With DFT (r2SCAN), we obtain for Al3Zn5Y2 [No. 115] a reflectance (450 nm) of 57 %, a reflectance (550 nm) of 58 %, a reflectance (633 nm) of 57 % and a reflectance (650 nm) of 57 %.

Calculations on Pu2OBr3 [No. 12] with r²SCAN+rVV10 shifted to the HSE06 gap yield a refractive index at 589 nm (along b) of 1.27, a refractive index at 589 nm (at 57° from a) of 1.87 and a refractive index at 589 nm (at 29° from c) of 2.30.